When Si6TaW2 in C2/m, no. 12 is calculated with PET-OMat-S (machine-learned potential), the energy of formation is -0.35 eV/atom.
When CdMgSSe in R3m, no. 160 is calculated with PET-OMat-S+D3(BJ) (machine-learned potential), the energy of formation is -0.97 eV/atom.